LaPt2Zn4 in P42/mnm by DFT (r2SCAN) → absorptive part of the interband relative permittivity at 0.5 eV 66, absorptive part of the interband relative permittivity at 0.75 eV 44, absorptive part of the interband relative permittivity at 1 eV 35, absorptive part of the interband relative permittivity at 1.25 eV 26, absorptive part of the interband relative permittivity at 1.5 eV 22, absorptive part of the interband relative permittivity at 2 eV 17
intermetallic Fe5Ir in Cmmm by DFT (r2SCAN) → modulus of the Fe atomic spin moment with SO coupling 2.93 Bohr magnetons, modulus of the Ir atomic spin moment with SO coupling 0.73 Bohr magnetons, total spin moment (SOC included) 14.77 μB per formula unit
Mg3Sn2 in R-3c by DFT (r2SCAN) → minimum Mg–Sn interatomic distance 2.91 Å
intermetallic CaMg14Zr in P4/mmm by DFT (r2SCAN) → elastic tensor component C11 64.8 GPa, elastic tensor component C12 22.8 GPa, elastic tensor component C13 36.8 GPa, elastic tensor component C33 41.0 GPa, elastic tensor component C44 39.7 GPa, elastic tensor component C66 33.7 GPa
Ti4TaPd3 in Pmmm by DFT (r2SCAN) → DOS at E_F 0.93 per eV per atom
intermetallic V4MoMn in P-3m1 by r²SCAN + spin-orbit coupling → MCA constant 0.96 MJ/m³, MAE 0.16 meV per magnetic atom
radium yttrium niobium oxide (Ra2YNbO6) in Fm-3m by DFT (r2SCAN) → volume 16 Å³/atom
C24H32N6NiO12 in P-1 by r²SCAN+rVV10 → average atomic basin volume of nitrogen from Bader analysis 12.8 Å³, average atomic basin volume of hydrogen from Bader analysis 5.0 Å³, average atomic basin volume of nickel from Bader analysis 8.9 Å³, average atomic basin volume of carbon from Bader analysis 7.9 Å³, average atomic basin volume of oxygen from Bader analysis 16.6 Å³
Na2HfGeTe4 in P2/m by r²SCAN+rVV10 → electron effective mass m* 0.44 m₀
Pt4Sb3As in P-6m2 by DFT (r2SCAN) → free-carrier plasma energy without interband screening 5.83 eV, smallest principal value of unscreened ħω_p 5.44 eV, lowest plasmon energy 17.64 eV, −ε′/ε″ (633 nm) 0.90, absorptance averaged over the solar spectrum in the opaque limit 29 %, daylight transmittance of a 10 nm film 26 %
intermetallic Ta2NbW3 in Cmmm by DFT (r2SCAN) → elastic tensor component C11 345 GPa, elastic tensor component C12 217 GPa, elastic tensor component C13 189 GPa, elastic tensor component C22 343 GPa, elastic tensor component C23 190 GPa, elastic tensor component C33 385 GPa
zirconium silicide (Zr3Si) in P42/n by DFT (r2SCAN) → orbital-resolved DOS at E_F for Zr 4d (eV⁻¹ per Zr atom) 1.13, orbital-resolved DOS at E_F for Si 3p (eV⁻¹ per Si atom) 0.19